DFT results

* tetragonal RhPt$_{5}$Cu$_{4}$ (P4/mmm): SOGGA electronic density of states near the Fermi level (within about 0.2 eV) 1.192 states/eV per atom
* trigonal Rh$_{5}$Co (P$\bar{3}$m1), biaxial ε$_{∥}$ = +0.5%, (0001) plane: r²SCAN electronic density of states near the Fermi level (within about 0.2 eV) 1.192 states/eV per atom, spin polarization near the Fermi level -13.80 %, max. atomic spin moment m$_{s}$ 2.178 μ_B
* monoclinic HfZr$_{2}$S$_{3}$Te$_{3}$ (Cm), at a pressure of 6 GPa: rev-vdW-DF2 electronic density of states near the Fermi level (within about 0.2 eV) 0.229 states/eV per atom
* orthorhombic RuCo$_{2}$GeSi$_{2}$ (Amm2): r²SCAN electronic density of states near the Fermi level (within about 0.2 eV) 0.227 states/eV per atom, spin polarization near the Fermi level 34.90 %, max. atomic spin moment m$_{s}$ 1.036 μ_B
* MAX-phase Ta$_{2}$GaC: SG4 electronic density of states near the Fermi level (within about 0.2 eV) 0.374 states/eV per atom
* Hf3TaC2N2 (R-3m): MS-B86bl (remark: doubtful: the k-mesh, or the interpolation on it, may be too coarse) electronic density of states near the Fermi level (within about 0.2 eV) 0.271 states/eV per atom
* tetragonal VGe$_{2}$ (I4/mmm): r²SCAN electronic density of states near the Fermi level (within about 0.2 eV) 0.407 states/eV per atom, mean carrier speed at the Fermi energy 5.192 10⁵ m/s, G$_{Hill}$ 115.0 GPa, Hill-averaged Young's modulus 273.2 GPa, energy relative to the Fddd phase 7.640 meV atom⁻¹, Poisson's ratio from the Hill-averaged bulk and shear moduli 0.187
* Mg4Pd3Zn (R-3m): optB88-vdW electronic density of states near the Fermi level (within about 0.2 eV) 0.342 states/eV per atom
* tetragonal Ta$_{6}$Mo (I4/mmm): LDA (VWN) electronic density of states near the Fermi level (within about 0.2 eV) 1.209 states/eV per atom
* tetragonal MnFeSe$_{2}$ (P$\bar{4}$m2), uniaxially strained by -1.5% along [001]: TM electronic density of states near the Fermi level (within about 0.2 eV) 0.495 states/eV per atom, mean carrier speed at the Fermi energy 3.506 10⁵ m/s, spin polarization near the Fermi level 33.72 %, max. atomic spin moment m$_{s}$ 2.183 μ_B
* orthorhombic ordered In$_{0.75}$Ga$_{0.25}$Te (Pmmm), uniaxially strained by -0.8% along [010]: LDA electronic density of states near the Fermi level (within about 0.2 eV) 0.449 states/eV per atom
* orthorhombic Cr$_{2}$B$_{3}$ (Cmcm), +1.2% [100]/[001] shear strain: OFR2 electronic density of states near the Fermi level (within about 0.2 eV) 0.625 states/eV per atom
* monoclinic LaRuPbSi (P2$_{1}$/m), uniaxially strained by +2% along [010]: LDA electronic density of states near the Fermi level (within about 0.2 eV) 0.424 states/eV per atom
* BaSn (Cmcm): mBEEF (remark: doubtful) electronic density of states near the Fermi level (within about 0.2 eV) 0.291 states/eV per atom
* orthorhombic Ti$_{3}$Mo (Immm): r²SCAN electronic density of states near the Fermi level (within about 0.2 eV) 1.198 states/eV per atom, mean carrier speed at the Fermi energy 2.802 10⁵ m/s
* orthorhombic Ti$_{3}$Sn, +1.12% [100]/[010] shear strain: r²SCAN electronic density of states near the Fermi level (within about 0.2 eV) 0.893 states/eV per atom, strain energy 0.248 meV atom⁻¹, σ$_{shear}$ 0.396 GPa